Computed values

| Formula | Space group | Case | Functional | Remark | Result |
|---|---|---|---|---|---|
| orthorhombic I3KSr | No. 63 | - | PET-OMat-S (machine-learned potential) | - | V/N 45.8 Å³/atom |
| CsCu3S2 | C2/m | - | r2SCAN0 | - | calculated bandgap 2.72 eV |
| triclinic In2S2Se2Zn | No. 1 | at 4 GPa | HSE | - | V/N 23.8 Å³/atom |
| WPd2Ag | P4/mmm | -0.75% biaxial strain in the (001) plane | rMS-RPBEl | - | V/N 15.4 Å³/atom |
| tetragonal Ga2Hg2Sr | No. 139 | - | MACE-MPA-0 (machine-learned potential) | - | C11 50.06 GPa; C12 32.07 GPa; C13 39.85 GPa; C33 62.52 GPa; C44 -22.69 GPa |
| rhombohedral Ag5Sn | No. 155 | - | GGA-PBEsol | - | bulk elastic modulus 108 GPa |
| monoclinic C2Si3 | No. 8 | under biaxial strain of -0.8% in the (001) plane | PET-OMAD-S (machine-learned potential) | without LO-TO splitting | ω_max(Γ) 996 cm-1 |
| triclinic AlGa3S2Te4 | No. 1 | - | r²SCAN | doubtful: two programs disagree under PBEsol | mean nearest-neighbor distance dNN(Ga) 2.230 angstrom |